Q: What does optB88-vdW give for a B2 FeRh(110) slab (6.4 Å film) (remark: doubtful: it includes the strain energy of another functional's geometry)?
A: The surface formation energy is 2.22 J m-2.

Q: What does DFT-r2SCAN give for a Heusler NbRu2Al(110) slab (8.7 Å film) (remark: doubtful: it includes the strain energy of another functional's geometry)?
A: The surface formation energy is 2.77 J m-2.

Q: What does PET-OMAD-S (machine-learned potential) give for the (010) surface of Os2P2NCl [Pc] (5.6 Å film)?
A: The surface formation energy is 0.45 J m-2.

Q: What does MACE-MPA-0 (machine-learned potential) give for a Mo3B2(100) slab [P4/mbm, #127] (12.0 Å film)?
A: The surface formation energy is 3.12 J m-2.

Task: estimate the PET-OMat-S (machine-learned potential) result for a hcp Y(11-20) slab [P63/mmc, #194] (7.2 Å film).
Answer: surface formation energy 0.91 J m-2

Task: estimate the DFT-r2SCAN result for an AgCu4Al5(010) slab [Cm, #8] (8.2 Å film) (remark: doubtful: it includes the strain energy of another functional's geometry).
Answer: surface formation energy 1.31 J m-2

Q: What does DFT-PBEsol give for the (110) surface of MgZnO2 [P4/mmm] (8.4 Å film)?
A: The surface formation energy is 1.08 J m-2.

Q: What does DFT-PBEsol give for a L21 CrCo2Si(110) slab (5.9 Å film)?
A: The surface formation energy is 2.43 J m-2.

Q: What does DFT-PBE give for the (101) surface of PtSi4 [P4/nbm] (3.6 Å film)?
A: The surface formation energy is 0.74 J m-2.

Q: What does DFT (LDA) give for a RuRhAl2(110) slab [P4/mmm, #123] (10.5 Å film) (remark: doubtful: it includes the strain energy of another functional's geometry)?
A: The surface formation energy is 2.55 J m-2.

Q: What does DFT-PBEsol give for a CuPt-ordered InGaP2(11-20) slab (4.0 Å film)?
A: The surface formation energy is 0.58 J m-2.

Q: What does DFT-r2SCAN give for the (101) surface of tetragonal TlSe [I4/mcm] (5.4 Å film)?
A: The surface formation energy is 0.22 J m-2.

Task: estimate the WC result for a V2CP MAX phase(11-20) slab (6.1 Å film) (remark: doubtful: it includes the strain energy of another functional's geometry).
Answer: surface formation energy 2.93 J m-2

Task: estimate the DFT-PBE result for a TaMoN2(10-10) slab [P-3m1, #164] (5.0 Å film).
Answer: surface formation energy 1.84 J m-2

Task: estimate the DFT-PBE result for a Ta2Se(100) slab [P4/nmm, #129] (8.4 Å film).
Answer: surface formation energy 1.78 J m-2

Task: estimate the DFT-PBEsol result for a MgZn4S5(100) slab [Imm2, #44] (7.6 Å film).
Answer: surface formation energy 0.53 J m-2